{"compound": "quartz (SiO2)", "space_group": "#154", "system": "pair made of a Li interstitial defect and substitutional Ge on the Si site, charge 0, spin 1/2, about C1 symmetry, nucleus: Ge with 4 O at 1.78 to 2.01 Å, part of the defect and with the most spin", "method": "HSE06 hybrid DFT", "remark": "this charge is never the stable one", "quadrupole coupling eQVzz/h of ⁷³Ge [MHz]": -36.2, "field-gradient asymmetry η": 0.74, "net spin on the atom (in its Voronoi cell) [electrons]": 0.468, "net s spin on the atom (in its PAW sphere) [electrons]": 0.225, "net p spin on the atom (in its PAW sphere) [electrons]": 0.099, "net d spin on the atom (in its PAW sphere) [electrons]": 0.012}
{"compound": "gaseous YCp2Br", "system": "name: bromobis(cyclopentadienyl)yttrium", "method": "binary-encounter-Bethe (BEB) theory on G0W0 levels//ωB97X-D3(BJ)", "remark": "not checked against measurements", "total electron-impact ionization cross section at 10 eV [Å²]": 0.802, "total electron-impact ionization cross section at 12 eV [Å²]": 3.30, "total electron-impact ionization cross section at 15 eV [Å²]": 7.53, "total electron-impact ionization cross section at 20 eV [Å²]": 14.7, "total electron-impact ionization cross section at 30 eV [Å²]": 24.5, "total electron-impact ionization cross section at 50 eV [Å²]": 31.9}
{"compound": "CH3CH2OH adsorbate on Rh(111) with a preadsorbed Me-amd density of 2.5 nm⁻²", "system": "1.57 nm² cell, Me-amd: N,N'-dimethylacetamidinate", "method": "rev-vdW-DF2", "longest C-H bond length within the adsorbate [Å]": 1.11, "C-C bond length within the adsorbate [Å]": 1.52, "C-O bond length within the adsorbate [Å]": 1.43, "O-H bond length within the adsorbate [Å]": 0.99}
{"compound": "hexagonal La2O3", "space_group": "P-3m1", "system": "Cu on La's site, net spin 2 μB at charge +2 and 1 μB at charge +1", "method": "DD-r²SCAN", "remark": "it has rearranged away from the named sites; the same atoms are lower as another defect; from an extrapolated curve; such values missed their lab check", "relaxation energy (charge +2, from the geometry of charge +1) [eV]": 1.05, "Huang Rhys factor (charge +2, from the geometry of charge +1)": 39}
{"compound": "theta-Al2O3", "system": "pair made of substitutional Si on the Al site and substitutional Mg on the Al site, in its lowest form at each charge", "method": "HSE06 hybrid DFT", "remark": "the pair may not be bound; a charge isn't stable at this strain; not checked against measurements", "transition level above the valence band top at +2% biaxial strain in the (001) plane (0/-2) [eV]": 6.507}
{"compound": "amorphous InZnO_x (In/Zn = 5/1)", "system": "In atom (bonded to 5 O at 2.07 to 2.22 Å) (the higher in coupling of 2 such), defect-free, quenched sample 7", "method": "r²SCAN with semicore states", "remark": "such values missed their lab check, which had only other elements; a learned potential made the glass", "quadrupole coupling C_Q of ¹¹⁵In [MHz]": 406}
{"compound": "CaF2(111)", "system": "reaction Ca(OCH3)* + F* + CH3OH(g) → Ca(OCH3)2* + HF(g) at a top Ca atom (originally bonded to 7 F), 1.52 nm² cell", "method": "r²SCAN+rVV10", "remark": "not checked against measurements", "reaction energy of the ligand's uptake [eV]": 0.81}
{"compound": "reaction Al(N(CH3)2)Cl* → AlCl* + N(CH3)2* on Al/Cu-terminated η2-CuAl(001) (axes b < c < a)", "method": "RPBE//rev-vdW-DF2", "activation barrier from the adsorbed reactant [eV]": 1.09}
{"compound": "the reaction Ir(C2H4)2(acac)* → Ir(C2H4)(acac)* + C2H4* on Ir(211) precovered with 7.7 CO per nm²", "system": "1.82 nm² cell, acac: acetylacetonate", "method": "harmonic transition-state theory on rev-vdW-DF2", "remark": "this method missed its lab check on clean surfaces' barriers; DFT didn't follow the whole path; may be too fast, as any rise to the separated fragments isn't counted", "log10 of the forward rate constant in s⁻¹ (200 °C)": 0.4, "log10 of the forward rate constant in s⁻¹ (300 °C)": 2.7, "log10 of the forward rate constant in s⁻¹ (400 °C)": 4.2, "log10 of the reaction probability per collision from the gas (300 °C, if the layer doesn't block it)": -10.0}
{"compound": "reaction AlI* + H* → Al* + HI* on Al/Cu-terminated θ-CuAl2(101)", "method": "r²SCAN+rVV10//rev-vdW-DF2", "remark": "this method puts whole depositions too far uphill", "reaction energy (each species adsorbed separately) [eV]": 1.71}
{"compound": "In-Ga-Zn oxide (amorphous, 1:4:1 metal atomic ratio)", "system": "O atom (bonded to 1 In, 1 Ga and 1 Zn; 2.98 Å from the defect) at interstitial H (charge -1; as H on metal; nearest metals Ga at 1.5 Å, Ga at 2.6 Å, Ga at 2.6 Å, In at 2.9 Å and Zn at 3.2 Å)", "method": "LAK on r²SCAN geometries", "remark": "such values missed their lab check; a learned potential made the glass; usually not the lowest form at this charge; includes a lasting rearrangement of the glass", "quadrupole coupling C_Q of ¹⁷O [MHz]": 5.31}
{"compound": "the aqueous reaction HCl + Ge(GeH3)3(OGeH3) → GeCl(GeH3)3 + GeH3(OH)", "system": "undissociated molecules at 1 mol/L in pure water, no explicit solvent", "method": "LC-ωPBE-D3(BJ)/SMD//B3LYP-D4", "remark": "checked against only a few measurements", "Gibbs energy of reaction at 25 °C [kJ/mol]": -61.5}
{"compound": "bare (110) surface of RuAl", "system": "ordered monolayer of the phosphonic acid C7H9O3P (R-PO(OH)2 → RPO3H* + ½ H2, R = benzyl), 3.99 molecules per nm², 2 per cell", "method": "rev-vdW-DF2", "remark": "not checked against measurements; r2SCAN+rVV10's magnetism here may be an artefact", "reaction energy per molecule (from the uncoated surface and the gas, negative if favourable) [eV]": -2.31, "reaction energy per area (from the uncoated surface and the gas, negative if favourable) [eV/nm²]": -9.2, "work function of the uncoated surface [eV]": 4.95}
{"compound": "SiH4* → SiH3* + H* over Si-terminated TaSi2(10-12) in the presence of 7.9 CH3 per nm²", "system": "1.53 nm² cell", "method": "RPBE//rev-vdW-DF2", "remark": "the layer has a lower arrangement that the search missed; the surface itself rearranges; the layer rearranges into a higher form than its reference, and a lower one may exist; any barrier to entering the layer is left out", "energy of the transition state relative to the gas-phase reactant [eV]": 0.46}
{"compound": "surface reaction HCOOH(ads) → HCO(ads) + OH(ads) on C2H5-covered Ru(10-15) (5.9 C2H5 per nm²)", "system": "1.35 nm² cell", "method": "RPBE//rev-vdW-DF2", "remark": "the layer rearranges into a higher form than its reference, and a lower one may exist; the layer has a lower arrangement that the search missed; the barrier may be too high, as the path starts above the reactants' lowest state; the search may have missed a lower arrangement of the layer; the reactant is unbound in this method, so this means little", "activation barrier from the adsorbed reactant [eV]": 0.90}
{"compound": "clean Si0.75Ge0.25(001)-2×1", "system": "band of the Si-H stretch of SiH2 bonded to two Si (2 modes per cell) at the reacting site after the step Si2H6(g) → Si2H5* + H* (at the two atoms of one dimer (bare Si and bare Si)), 2.4 nm² cell", "method": "r²SCAN+rVV10", "remark": "not checked against measurements; the product may have lower forms", "infrared intensity (per cell, field normal to the surface) [km/mol]": 12}
{"compound": "CoAl", "space_group": "Pm-3m", "system": "randomly placed interstitial C atoms, 11.8 per 100 lattice sites, begun with parallel moments, atoms at rest, averaged over directions, two spin channels in parallel", "method": "PBEsol + Kubo-Greenwood", "remark": "not checked against measurements; spin mixing could raise it; a cell changed shape, which a film might not allow; not fully relaxed", "residual resistivity [μΩ cm]": 168, "residual resistivity per defect concentration [μΩ cm per % of sites]": 14}
{"compound": "Al3YN4", "space_group": "#8", "system": "substitutional Re on the Y site, an ordered alloy", "method": "HSE06 hybrid DFT", "remark": "spin-orbit coupling matters here, and is left out; less sure for a partly filled d or f shell; the host's gap may be too narrow", "transition level above valence band (+3/+2) [eV]": 1.05, "transition level below conduction band (+3/+2) [eV]": 2.68, "transition level above valence band (+2/+1) [eV]": 1.88, "transition level below conduction band (+2/+1) [eV]": 1.85, "transition level above valence band (+1/0) [eV]": 2.77, "transition level below conduction band (+1/0) [eV]": 0.96}
{"compound": "Zn/Zr co-substituted AlN in the layered hexagonal phase, kept flat, with cation-site fractions of 16.7% and 16.7%, respectively", "system": "clamped to the wurtzite phase's (0001) plane at -1% biaxial strain, one quasi-random Al32Zn8Zr8N48 cell", "method": "DFT-LDA", "remark": "not checked against measurements", "energy relative to the wurtzite film [meV per formula unit]": 348.7}
{"compound": "gas-phase dissociative ionization e⁻ + Zr(OEt)2 → Zr(OEt)⁺ + OEt + 2 e⁻", "method": "CCSD(T)//ωB97X-D3(BJ)", "remark": "not checked against measurements; a ground state's spin is unsure; a structure keeps a stray imaginary mode", "thermochemical threshold energy at 0 K [eV]": 11.00}
{"compound": "Al3Ti", "space_group": "I4/mmm", "system": "interstitial H next to a vacancy of Ti, D022 structure", "method": "r2SCAN meta-GGA", "remark": "not checked against measurements", "formation energy relative to that of H's most stable site (extreme Al-rich limit, where a native defect costs no energy) [eV]": 0.54, "formation energy relative to that of H's most stable site (extreme Ti-rich limit, where a native defect costs no energy) [eV]": 2.53, "formation energy relative to that of H's most stable site (chemical potentials midway between their two extremes) [eV]": 1.53}
{"compound": "V_Ga near the HfO2/GaN(0001) interface", "system": "3.5 Å into the GaN from interface 1, the Ga face, (0001), of GaN against HfO2, at a site bonded to 4 N", "method": "HSE06 hybrid DFT", "remark": "one site in one model; shallow levels aren't counted; the defect moves or rebonds away from this site; includes a wider rearrangement of the stack", "stable charge with the Fermi level at the VBM of GaN [e]": 4, "stable charge with the Fermi level at the CBM of GaN [e]": -3}
{"compound": "TaTiN2", "space_group": "#141", "system": "H interstitial migration, at the highest saddle for diffusion within the (001) plane, H next to 1 N", "method": "r2SCAN meta-GGA", "remark": "the real crystal is probably full of vacancies, unlike this ideal one; rough, from a coarse k-mesh", "relaxation volume [Å³]": 4.9}
{"compound": "RuAl(001)/KNbO3(001)/RuAl(001) capacitor (P4mm film, Ru-terminated electrodes) under short-circuit boundary conditions", "system": "16 cation planes thick, ending in NbO2 below and KO above, CsCl-type RuAl strained to fit the film, abrupt single-domain model, polarized toward the top interface, planes counted from the interface that the polarization points away from", "method": "r²SCAN+rVV10", "remark": "not checked against measurements; the electrode is strained by up to 5.8%", "out-of-plane polar cation-anion offset in cation plane 1 [Å]": 0.02, "out-of-plane polar cation-anion offset in cation plane 2 [Å]": 0.10, "out-of-plane polar cation-anion offset in cation plane 3 [Å]": 0.11, "out-of-plane polar cation-anion offset in cation plane 4 [Å]": 0.07, "out-of-plane polar cation-anion offset in cation plane 5 [Å]": 0.11, "out-of-plane polar cation-anion offset in cation plane 6 [Å]": 0.06}
{"compound": "clean Ni(111)", "system": "etch step CF4(g) → CF3 (on 1 Ni) + F (on 3 Ni) (CF4 breaking its C-F bond), 0.83 nm² cell", "method": "RPBE//r²SCAN+rVV10", "remark": "not checked against measurements", "activation barrier (from the adsorbed state) [eV]": 1.85, "transition-state energy (relative to the separated reactants) [eV]": 2.02, "reverse barrier [eV]": 1.40, "overall barrier (largest rise from any state to a later one) [eV]": 2.02}
{"compound": "3C-SiC", "system": "pair made of substitutional N on the C site and substitutional B on the C site, 3C polytype, charge +1, spin 1/2, about Cs symmetry, nucleus: Si with 3 C at 1.87 to 1.90 Å and 1 B at 1.98 Å, 1.98 Å from the atom with the most spin, mean of 2 alike", "method": "DD-PBE0 on HSE06 geometries", "net spin on the atom (in its Voronoi cell) [electrons]": 0.073}
{"compound": "layered hexagonal (held flat) AlN with Mg on 25% of the cation sites and Zr on 25% of the cation sites, with the dopants confined to every second basal plane", "system": "stress-free, Al24Mg12Zr12N48 cell", "method": "HSE06 on r²SCAN+rVV10 geometries", "remark": "not checked against measurements", "energy relative to the wurtzite phase [meV per formula unit]": 57.3}
{"compound": "isolated slab with 6 metal-atom layers built from bulk P42/nmc ZrO2 in the (101) orientation", "system": "indexed on a 3.6 × 3.6 × 5.2 Å cell, bare, doped with 1 Ba for Zr and 1 O vacancy per 45 Å² cell, dopants in the outermost cation layer", "method": "LDA on r²SCAN+rVV10 geometries", "remark": "the same calculation in r2SCAN+rVV10 missed its lab check; includes the doped film's leaving its phase with the dopants in the middle", "segregation energy from the film's middle (negative if favorable) [eV per Ba]": -2.626}
{"compound": "glassy Zr2Al2O7", "system": "one H2 molecule, at one cell's lowest site, centred 2.57 Å from the nearest atom of the undisturbed glass, closest contact H to O 2.24 Å", "method": "rev-vdW-DF2 on r²SCAN+rVV10 geometries", "remark": "not checked against measurements; a learned potential made the glass; for the intact gas, which may also react with the glass", "solution energy (from the free gas, negative if bound) [eV]": 0.10}
{"compound": "Sb_6 cluster supported on a MoTe2 monolayer", "system": "lowest form found, unreacted with the surface", "method": "r²SCAN+rVV10", "remark": "this method missed its lab check", "binding energy per atom against isolated adatoms (positive if bound) [eV]": 1.97, "energy to detach one atom as an isolated adatom [eV]": 2.43, "binding energy per atom against free atoms (positive if bound) [eV]": 2.37, "energy to split into adsorbed clusters of 4 and 2 atoms [eV]": 1.38, "energy to split into adsorbed clusters of 3 and 3 atoms [eV]": 2.45}
{"compound": "the reaction CH3CHCHC* → CH2CHCHC* + H* on Si/Ti-terminated C54-TiSi2(131) (axes a < b < c)", "method": "harmonic transition-state theory on r²SCAN+rVV10//rev-vdW-DF2", "remark": "the same calculation in rev-vdW-DF2 missed its lab check on barriers", "log10 of the forward rate constant in s⁻¹ (200 °C)": 6.9, "log10 of the forward rate constant in s⁻¹ (300 °C)": 8.0, "log10 of the forward rate constant in s⁻¹ (400 °C)": 8.7, "log10 of the backward rate constant in s⁻¹ (300 °C, per site at unit coverages)": 8.7}
{"compound": "amorphous CaMgSi2O6", "system": "reaction Mg-O + HF → Mg-F + H-O of one molecule with one Mg-O bond, at one 2 Å bond picked for a low transition state, with the attacked Mg bonded to 5 O, and the leaving O to 1 Si, 2 Mg and 1 Ca at angles of 93°, 113° and 118° to the bond", "method": "r²SCAN+rVV10", "remark": "this method missed its lab check on reaction energies; a learned potential made the glass; other bonds change too; the search is unsure in glasses with a metal; the molecule splits at another bond first; the attacked bond doesn't fully break", "reaction energy (from the free gas and the empty glass, negative if favourable) [eV]": -1.55}